Computed values

Compound  Symmetry  Case  Method  Remark  Result
MgPb$_2$I$_6$  C2/m, monoclinic  two-dimensional (2D) nanosheet, 3-layer-thick film  HSE06+D3  -  energy of cleavage 0.1 J/m^2
Zr$_2$TiPtS$_8$  P2/m, monoclinic  -  PBEsol0  -  calculated band gap E$_g$ 2.0 eV
FeCo$_4$  I4/m, tetragonal  (1 1 0) slab, 8.8 Å thick layer  HSE06  -  density of states within about 0.2 eV of the Fermi energy 0.277 states/eV per atom; spin polarisation near the Fermi level -11.06 %; max. atomic spin moment m$_s$ 3.180 μB
TiSiC$_2$  R3m, rhombohedral  (11$\bar{2}$0) slab, 4.8 Å thick layer  HSE06  -  CBM depth below vacuum 4.1 eV
HfTi$_3$Ta$_4$Cr$_4$  P2/m, monoclinic  -  r2SCAN+rVV10  doubtful: it includes the strain energy of another functional's geometry  alloy formation enthalpy from the Imma parent compounds TiTaCr and HfTaCr 5.637 meV per atom
NiCuSn$_4$  P4/mmm, tetragonal  substitutional Cd impurity at the Sn site, 1 in every 16 substituted  SOGGA  -  density of states within about 0.4 eV of the Fermi energy 0.407 states/eV per atom
V$_8$Sn  -  (101) slab, ~12 Å thick ({310} of the parent cubic lattice), outermost Sn replaced by Si  PBEsol  -  work function Φ 3.7 eV
Pd5AuIn2  I4/mmm  neutral In-on-Pd antisite (next to 4 In and 8 Pd), 32-atom cell  r2SCAN  -  average outward relaxation of the first-neighbor shell around the defect 0.025 Å; maximum atomic displacement in the host lattice 0.157 Å
ZnIn$_3$AsSe$_4$  P1, triclinic  neutral Se self-interstitial, pure-element reservoirs, 36-atom supercell  MACE-MPA-0+D3(BJ) (machine-learned potential)  -  ΔE$_f$ 1.4 eV
Ca$_4$MgSe$_5$  R$\bar{3}$m, rhombohedral  neutral Se vacancy defect (site 3 of 3), calculated in a cell of 40 atoms  optB88-vdW  -  calculated widest DOS gap near the Fermi level E$_F$ 1.182 eV; calculated highest occupied to lowest unoccupied eigenvalue gap 0.407 eV
Cu$_3$AgZn$_2$Sn$_2$S$_8$  P1, triclinic  -  HSE06  doubtful: it includes the strain energy of another functional's geometry  alloy formation enthalpy from the Pmc21 parent compounds Cu$_2$ZnSnS$_4$ and Ag$_2$ZnSnS$_4$ 5.534 meV per atom
HfSeTe  P1, triclinic  -  HSE06+D3(BJ)  -  density of states within about 0.4 eV of the Fermi energy 0.073 states/eV per atom
FePtNi2  I-4m2  -  PBEsol  -  net magnetization 1.1 μ_B/atom
NaCrSe$_2$  R3m, rhombohedral  (11$\bar{2}$0) slab, 9.3 Å thick layer  r2SCAN  -  valence band maximum below the vacuum level 4.5 eV
Heusler FeCo$_2$Ge  Fm$\bar{3}$m, cubic  substitutional Mn impurity at the Ge site, 1 in every 8 substituted  PBEsol+DMFT  -  max. long-lived d moment (PM state) 3.535 μB; largest instantaneous d-electron local moment 3.698 μB
Ni$_2$B  I4/mcm, tetragonal  substitutional Ta impurity at the Ni site, 1 in every 16 substituted  r2SCAN  -  density of states within about 0.4 eV of the Fermi energy 0.501 states/eV per atom
WNi2Cu  P4/mmm  (110) surface, 7.5 Å film  r2SCAN+rVV10  -  work function Φ 4.8 eV
MgGeAs2  I-42d  Cu substituting for Ge, 1 in 10  HSE06  doubtful: it includes the strain energy of another functional's geometry  energy of substitution 2.8 eV
ZrTaV$_2$Ge$_2$  P4mm, tetragonal  neutral Ge vacancy defect (next to 4 Ta, 4 V and 1 Zr), calculated in a cell of 24 atoms  r2SCAN+SOC  -  density of states within about 0.4 eV of the Fermi energy 0.573 states/eV per atom
HfZrBi  I4mm, tetragonal  (1 1 0) slab, 10.6 Å thick layer  HLE17  -  work function Φ 4.3 eV
Pd2Si  P31m  Ga substituting for Pd (11-fold site), 1 in 18  r2SCAN  -  density of states within about 0.4 eV of the Fermi energy 0.183 states/eV per atom
CaRu$_2$As$_2$  I4/mmm, tetragonal  (1 0 0) slab, 6.2 Å thick layer  PBEsol  -  density of states within about 0.2 eV of the Fermi energy 0.728 states/eV per atom
ordered CdS$_{0.2}$Se$_{0.8}$  Cm, monoclinic  -  r2SCAN  -  cell length a 7.450 Å; lattice parameter b 4.307 Å; c-axis lattice parameter 17.75 Å; D$_{calc}$ 5.360 g/cm³; mean nearest-neighbour (NN) spacing 2.622 Å; average distance between Se and its 4 nearest neighbours 2.650 Å
CsMo$_3$Te$_3$  P6$_3$/m, hexagonal  (10$\bar{1}$0) slab, 8.7 Å thick layer  PBEsol  doubtful  work function Φ 2.9 eV